First-principles data

Q: What does r2SCAN+U give for SrCoRuO5 [#14]?
A: The shear modulus is 50 GPa and the Young's modulus is 126 GPa.

Task: estimate the r2SCAN+rVV10 result for SrPbO2 [#11].
Answer: shear modulus 19 GPa and Young's modulus 48 GPa

Task: estimate the r2SCAN result for MnNi15Al4 [#123].
Answer: shear modulus 101 GPa and Young's modulus 258 GPa

Q: What does r2SCAN+rVV10 give for ScPdSi [#62]?
A: The shear modulus is 53 GPa and the Young's modulus is 141 GPa.

Q: What does r2SCAN give for Y3Pd [Pnma]?
A: The shear modulus is 19 GPa and the Young's modulus is 51 GPa.

Q: What does PBEsol give for ScCoSi [P-62m]?
A: The shear modulus is 88 GPa and the Young's modulus is 222 GPa.

Q: What does r2SCAN+D4 give for NbSeS [#62]?
A: The shear modulus is 25 GPa and the Young's modulus is 64 GPa.

Task: estimate the r2SCAN result for ordered LiBr0.5Cl0.5 [#156].
Answer: shear modulus 8 GPa and Young's modulus 22 GPa

Task: estimate the r2SCAN result for NdB3O6 [C2/c].
Answer: shear modulus 59 GPa and Young's modulus 154 GPa

Task: estimate the r2SCAN result for Mg5Au2 [#72].
Answer: shear modulus 24 GPa and Young's modulus 65 GPa

Task: estimate the r2SCAN result for BaCa2(CO3)2F2 [Cmcm].
Answer: shear modulus 34 GPa and Young's modulus 86 GPa

Q: What does r2SCAN+D4 give for Bi2TeS2 [R3m]?
A: The shear modulus is 19 GPa and the Young's modulus is 47 GPa.

Q: What does r2SCAN give for La2InN [#194]?
A: The shear modulus is 22 GPa and the Young's modulus is 59 GPa.

Task: estimate the r2SCAN+rVV10 result for ordered CdTe0.25S0.75 [#215].
Answer: shear modulus 15 GPa and Young's modulus 41 GPa

Task: estimate the r2SCAN+rVV10 result for CeRuSn [#12].
Answer: shear modulus 45 GPa and Young's modulus 117 GPa

Q: What does r2SCAN give for Fe2NiB [#82]?
A: The shear modulus is 96 GPa and the Young's modulus is 251 GPa.